Computed values

| Crystal | Space group | System | Theory | Result |
|---|---|---|---|---|
| (201)-oriented Ca$_{4}$Tb$_{2}$Pb$_{2}$CO surface | P4/mmm, No. 123 | - | r²SCAN | surface energy 1.12 J/m² |
| BiScTe$_{3}$ | Pnma, No. 62 | temperature: 600, bands: hse06, carriers: holes, doping: 19 | perturbation theory (r2SCAN) | electronic permittivity, as AMSET was given it 12.9 |